At the DFT (PBEsol) level, Hf_i migration in germanium (path: the lowest for long-range travel, charge +2) (remark: the same calculation in r2SCAN missed its lab check) shows a lowest principal value of the migration dipole tensor, P_saddle − ⟨P_ground⟩ with the ground state averaged over its orientations (positive when it dilates the lattice) of 4.8 eV, an intermediate principal component of the activation elastic dipole, saddle point minus orientation-averaged ground state (positive if it expands the crystal) of 5.4 eV and a ΔP_max, largest principal elastic dipole of the transition state after subtracting the orientation-averaged ground-state dipole (positive for dilatation of the crystal) of 5.4 eV.
At the DFT (r2SCAN) level, v_Ga-mediated Be_Ga diffusion in gallium(III) nitride (path: the lowest for long-range travel within one plane, charge -4) (remark: the pair may not be bound; a rival form or path lies close; not checked against measurements) shows a lowest principal value of the migration dipole tensor, P_saddle − ⟨P_ground⟩ with the ground state averaged over its orientations (positive when it dilates the lattice) of 3.3 eV, an intermediate principal component of the activation elastic dipole, saddle point minus orientation-averaged ground state (positive if it expands the crystal) of 7.9 eV and a ΔP_max, largest principal elastic dipole of the transition state after subtracting the orientation-averaged ground-state dipole (positive for dilatation of the crystal) of 10.9 eV.
According to DFT (PBEsol), Ga_i migration in 4H-silicon carbide (P63mc) (path: the lowest for long-range travel within one plane, charge +3) (remark: a rival form or path lies close; not checked against measurements) has a lowest principal value of the migration dipole tensor, P_saddle − ⟨P_ground⟩ with the ground state averaged over its orientations (positive when it dilates the lattice) of -5.5 eV, an intermediate principal component of the activation elastic dipole, saddle point minus orientation-averaged ground state (positive if it expands the crystal) of -0.2 eV and a ΔP_max, largest principal elastic dipole of the transition state after subtracting the orientation-averaged ground-state dipole (positive for dilatation of the crystal) of 12.2 eV.
At the hybrid DFT (HSE06) level, V migration by the interstitial mechanism in wurtzite AlN (P63mc) (path: the lowest for long-range travel within one plane, charge +2) (remark: depends on the cell's size; a rival form or path lies close; the supercell may bias an open shell's anisotropy; not checked against measurements) shows a lowest principal value of the migration dipole tensor, P_saddle − ⟨P_ground⟩ with the ground state averaged over its orientations (positive when it dilates the lattice) of -1.2 eV, an intermediate principal component of the activation elastic dipole, saddle point minus orientation-averaged ground state (positive if it expands the crystal) of 0.6 eV and a ΔP_max, largest principal elastic dipole of the transition state after subtracting the orientation-averaged ground-state dipole (positive for dilatation of the crystal) of 18.1 eV.